Simulation summary

Crystal & Symmetry & Functional & K$_0$ [GPa] \\
\hline
Na$_4$B$_3$C$_{21}$ & #38 & DFT (r2SCAN) & 128 \\
LiGeVO$_4$ & #74 & r2SCAN+U & 171 \\